the gas-phase dissociative ionization e⁻ + BMe2(OH) → BMe(OH)⁺ + CH3 + 2 e⁻ by CCSD(T)//ωB97X-D3(BJ) (remark: not checked against measurements) → 0 K thermochemical threshold energy 10.60 eV
GaInO₄Zn (P2/m, no. 10), N–Al complex (N_{O}–Al_{Zn}), cation-ordered supercell, global-minimum configuration found per charge state by DD-r2SCAN (remark: the supercell may bias an open shell's anisotropy; not checked against measurements) → change in formation energy per unit tensile biaxial strain in the (001) plane for charge state +1 with the Fermi level at the valence band maximum 114 meV/%, dE_f/dε (uniaxial stress ∥ [100], tensile ε > 0, q = +1, EF = E_VBM) 31 meV/%
Si(100)-(2×1):Cl with one Cl on each dimer atom, etch step (*Si)2(*SiCl)SiCl + Cl(g) → (*Si)2SiCl2 + *SiCl• (Cl• breaking the Si-Si dimer bond), cell area 1.18 nm² by r2SCAN+rVV10 (remark: not checked against measurements; without the halogen atom's spin-orbit coupling) → adsorption energy before reaction (negative if bound) -0.30 eV, reaction energy from the separated reactants to the product -1.60 eV
Al(CH₃) on Ru(10-11) by optB88-vdW//rev-vdW-DF2 (remark: the same calculation in rev-vdW-DF2 missed its lab check) → ΔEf (vs. Al(s), CH₄(g), H₂(g)) -1.58 eV